Simulation summary

K<sub>2</sub>Sn<sub>2</sub>S<sub>5</sub> [C2/c] by hybrid DFT (HSE06) -> calculated band gap 2.40 eV; vs experiment: band gap 2.36 eV (monoclinic)
mercury sulfide [P6<sub>3</sub>/m] by hybrid DFT (HSE06) -> calculated band gap 0.65 eV; vs experiment: HgS (P3121): band gap 2.0 eV (red form)
Y₃CuSnSe₇ [P6₃] by hybrid DFT (HSE06) -> calculated band gap 1.93 eV
Na<sub>3</sub>MoBr<sub>8</sub> [C222] by hybrid DFT (HSE06) -> calculated band gap 0.00 eV
Dy2Au2Sn [P42/mnm] by hybrid DFT (HSE06) (remark: 4f levels left out) -> calculated band gap 0.00 eV
Ti<sub>2</sub>MnRh<sub>2</sub>CuGa<sub>2</sub> [P-4m2] by DFT (r2SCAN) -> calculated band gap 0.00 eV
Pd5SnAs [P4/mmm] by DFT (r2SCAN) -> calculated band gap 0.00 eV
C<sub>14</sub>H<sub>12</sub>BBrN<sub>2</sub>O<sub>2</sub> [C2/m] by hybrid DFT (HSE06) -> calculated band gap 3.65 eV